First-principles data

[r2SCAN and HSE06] BaCu2Ge3O9·H2O [Cmcm, #63]: largest ωLO among the polar modes = 3415 cm-1
[r2SCAN and r2SCAN+rVV10] CsSmSiS4 [P2_12_12_1, #19]: largest ωLO among the polar modes = 587 cm-1
[r2SCAN+U and HSE06] VSF3 [P2_1/c, #14]: largest ωLO among the polar modes = 687 cm-1
[r²SCAN] BeCdGe2As4 [I-4, #82]: largest ωLO among the polar modes = 473 cm-1
[r²SCAN] ZrNb(PO4)3 [R3c, #161]: largest ωLO among the polar modes = 1266 cm-1
[r2SCAN+U and HSE06] lanthanum cobalt fluoride LaCoF5 [C2/c, #15]: largest ωLO among the polar modes = 591 cm-1
[r2SCAN and r2SCAN+rVV10] AgBi2SbS6 [R3, #146]: largest ωLO among the polar modes = 321 cm-1
[r²SCAN] Ba2GeO4 [Pnma]: largest ωLO among the polar modes = 757 cm-1
[r²SCAN] calcium zirconium tin oxide Ca2ZrSnO6 [R3, #146]: largest ωLO among the polar modes = 760 cm-1
[r²SCAN] Cs3B6H12Se4Br [P63mc]: largest ωLO among the polar modes = 2550 cm-1
[r2SCAN+U and HSE06] barium magnesium tungsten oxide Ba3MgW2O9 [C2, #5]: largest ωLO among the polar modes = 789 cm-1
[r²SCAN] Cu2MgSiSeS3 [Cm, #8]: largest ωLO among the polar modes = 527 cm-1